DFT results

With r2SCAN meta-GGA, we obtain for L12 ScPt3 in Pm-3m a Sc RMS displacement per axis at 0 K of 0.042 angstrom and a Pt RMS displacement per axis at 0 K of 0.028 angstrom.
Calculations on Ba2Mg17 in R-3m with r2SCAN meta-GGA yield a Ba RMS displacement per axis at 0 K of 0.042 angstrom and a Mg RMS displacement per axis at 0 K of 0.067 angstrom.
With r2SCAN meta-GGA, we obtain for inverse perovskite Dy3InN a Dy RMS displacement per axis at 0 K of 0.033 angstrom, an In RMS displacement per axis at 0 K of 0.038 angstrom and a N RMS displacement per axis at 0 K of 0.056 angstrom.
With r²SCAN+rVV10, we obtain for ZrSeS in P3m1 a Zr RMS displacement per axis at 0 K of 0.041 angstrom, a Se RMS displacement per axis at 0 K of 0.042 angstrom and a S RMS displacement per axis at 0 K of 0.050 angstrom.
With r²SCAN+rVV10, we obtain for Na3Tl3GeI8 in R-3m a Na RMS displacement per axis at 0 K of 0.080 angstrom, a Tl RMS displacement per axis at 0 K of 0.050 angstrom, a Ge RMS displacement per axis at 0 K of 0.056 angstrom and an I RMS displacement per axis at 0 K of 0.051 angstrom.
Calculations on Ba2CuTaO6 in Fm-3m with r2SCAN meta-GGA yield a Ba RMS displacement per axis at 0 K of 0.033 angstrom, a Cu RMS displacement per axis at 0 K of 0.036 angstrom, a Ta RMS displacement per axis at 0 K of 0.026 angstrom and an O RMS displacement per axis at 0 K of 0.057 angstrom.
With r2SCAN meta-GGA, we obtain for AgZnF6 in R-3 an Ag RMS displacement per axis at 0 K of 0.035 angstrom, a Zn RMS displacement per axis at 0 K of 0.043 angstrom and a F RMS displacement per axis at 0 K of 0.067 angstrom.
With r2SCAN meta-GGA, we obtain for AgZn3(CO3)4 in C2 an Ag RMS displacement per axis at 0 K of 0.041 angstrom, a Zn RMS displacement per axis at 0 K of 0.043 angstrom, a C RMS displacement per axis at 0 K of 0.051 angstrom and an O RMS displacement per axis at 0 K of 0.060 angstrom.
With r2SCAN meta-GGA, we obtain for Cr2GaC (chromium gallium carbide) in P6_3/mmc a Cr RMS displacement per axis at 0 K of 0.038 angstrom, a Ga RMS displacement per axis at 0 K of 0.043 angstrom and a C RMS displacement per axis at 0 K of 0.051 angstrom.
Calculations on Nb7Ni6 in R-3m with r2SCAN meta-GGA yield a Nb RMS displacement per axis at 0 K of 0.035 angstrom and a Ni RMS displacement per axis at 0 K of 0.040 angstrom.
With r2SCAN meta-GGA, we obtain for CoAsS in Pca21 a Co RMS displacement per axis at 0 K of 0.035 angstrom, an As RMS displacement per axis at 0 K of 0.034 angstrom and a S RMS displacement per axis at 0 K of 0.042 angstrom.
With r²SCAN+rVV10, we obtain for CrSbSe4 in C2/m a Cr RMS displacement per axis at 0 K of 0.043 angstrom, a Sb RMS displacement per axis at 0 K of 0.037 angstrom and a Se RMS displacement per axis at 0 K of 0.042 angstrom.
With r2SCAN meta-GGA, we obtain for BaPtGe in P213 a Ba RMS displacement per axis at 0 K of 0.041 angstrom, a Pt RMS displacement per axis at 0 K of 0.034 angstrom and a Ge RMS displacement per axis at 0 K of 0.042 angstrom.
With r2SCAN meta-GGA, we obtain for Mg3Ir3Si8 in F-43m a Mg RMS displacement per axis at 0 K of 0.061 angstrom, an Ir RMS displacement per axis at 0 K of 0.027 angstrom and a Si RMS displacement per axis at 0 K of 0.048 angstrom.
Calculations on KAg2PS4 in I-42m with r2SCAN meta-GGA yield a K RMS displacement per axis at 0 K of 0.066 angstrom, an Ag RMS displacement per axis at 0 K of 0.058 angstrom, a P RMS displacement per axis at 0 K of 0.048 angstrom and a S RMS displacement per axis at 0 K of 0.058 angstrom.
With r2SCAN meta-GGA, we obtain for NaGe2N3 in Cmc21 a Na RMS displacement per axis at 0 K of 0.061 angstrom, a Ge RMS displacement per axis at 0 K of 0.033 angstrom and a N RMS displacement per axis at 0 K of 0.053 angstrom.
Calculations on elpasolite Cs2NaTbCl6 with r²SCAN+rVV10 yield a Cs RMS displacement per axis at 0 K of 0.054 angstrom, a Na RMS displacement per axis at 0 K of 0.067 angstrom, a Tb RMS displacement per axis at 0 K of 0.037 angstrom and a Cl RMS displacement per axis at 0 K of 0.072 angstrom.
Calculations on Ba2YOsO6 in Fm-3m with r2SCAN meta-GGA yield a Ba RMS displacement per axis at 0 K of 0.037 angstrom, an Y RMS displacement per axis at 0 K of 0.032 angstrom, an Os RMS displacement per axis at 0 K of 0.025 angstrom and an O RMS displacement per axis at 0 K of 0.061 angstrom.
With r²SCAN+rVV10, we obtain for Sn3O4 (tritin tetroxide) in P2_1/c a Sn RMS displacement per axis at 0 K of 0.035 angstrom and an O RMS displacement per axis at 0 K of 0.058 angstrom.
Calculations on Ba2FeUO6 in Fm-3m with r²SCAN+U yield a Ba RMS displacement per axis at 0 K of 0.037 angstrom, a Fe RMS displacement per axis at 0 K of 0.038 angstrom, a U RMS displacement per axis at 0 K of 0.024 angstrom and an O RMS displacement per axis at 0 K of 0.063 angstrom.
Calculations on KAgF3 (potassium trifluoroargentate(II)) in Pnma with r2SCAN meta-GGA yield a K RMS displacement per axis at 0 K of 0.066 angstrom, an Ag RMS displacement per axis at 0 K of 0.039 angstrom and a F RMS displacement per axis at 0 K of 0.075 angstrom.
With r²SCAN+U, we obtain for ZnV3O8 in Iba2 a Zn RMS displacement per axis at 0 K of 0.043 angstrom, a V RMS displacement per axis at 0 K of 0.038 angstrom and an O RMS displacement per axis at 0 K of 0.060 angstrom.
With r2SCAN meta-GGA, we obtain for Pt2Sc2O7 in Fd-3m a Pt RMS displacement per axis at 0 K of 0.023 angstrom, a Sc RMS displacement per axis at 0 K of 0.043 angstrom and an O RMS displacement per axis at 0 K of 0.050 angstrom.
With r2SCAN meta-GGA, we obtain for MnP-type molybdenum monoarsenide a Mo RMS displacement per axis at 0 K of 0.033 angstrom and an As RMS displacement per axis at 0 K of 0.036 angstrom.
With r2SCAN meta-GGA, we obtain for CaAgAs in P-62m a Ca RMS displacement per axis at 0 K of 0.051 angstrom, an Ag RMS displacement per axis at 0 K of 0.046 angstrom and an As RMS displacement per axis at 0 K of 0.042 angstrom.
With r²SCAN+U, we obtain for Ba2CoNbO6 in I4/mmm a Ba RMS displacement per axis at 0 K of 0.034 angstrom, a Co RMS displacement per axis at 0 K of 0.040 angstrom, a Nb RMS displacement per axis at 0 K of 0.032 angstrom and an O RMS displacement per axis at 0 K of 0.058 angstrom.
With r²SCAN+rVV10, we obtain for Ba2AgAlS4 in P2_1/c an Ag RMS displacement per axis at 0 K of 0.050 angstrom, a Ba RMS displacement per axis at 0 K of 0.042 angstrom, an Al RMS displacement per axis at 0 K of 0.051 angstrom and a S RMS displacement per axis at 0 K of 0.057 angstrom.
With r2SCAN meta-GGA, we obtain for Ca3NF3 in Pm-3m a Ca RMS displacement per axis at 0 K of 0.047 angstrom, a N RMS displacement per axis at 0 K of 0.056 angstrom and a F RMS displacement per axis at 0 K of 0.067 angstrom.
Calculations on La3FeSiS7 in P6_3 with r2SCAN meta-GGA yield a La RMS displacement per axis at 0 K of 0.037 angstrom, a Fe RMS displacement per axis at 0 K of 0.061 angstrom, a Si RMS displacement per axis at 0 K of 0.048 angstrom and a S RMS displacement per axis at 0 K of 0.053 angstrom.
With r2SCAN meta-GGA, we obtain for Li2Mg2Si4O11 in P-1 a Li RMS displacement per axis at 0 K of 0.096 angstrom, a Mg RMS displacement per axis at 0 K of 0.053 angstrom, a Si RMS displacement per axis at 0 K of 0.041 angstrom and an O RMS displacement per axis at 0 K of 0.057 angstrom.
Calculations on CuMg2GaS4 in I-42m with r2SCAN meta-GGA yield a Cu RMS displacement per axis at 0 K of 0.055 angstrom, a Mg RMS displacement per axis at 0 K of 0.059 angstrom, a Ga RMS displacement per axis at 0 K of 0.044 angstrom and a S RMS displacement per axis at 0 K of 0.052 angstrom.
With r2SCAN meta-GGA, we obtain for HoScO3 (holmium scandate) in Pnma a Ho RMS displacement per axis at 0 K of 0.032 angstrom, a Sc RMS displacement per axis at 0 K of 0.039 angstrom and an O RMS displacement per axis at 0 K of 0.056 angstrom.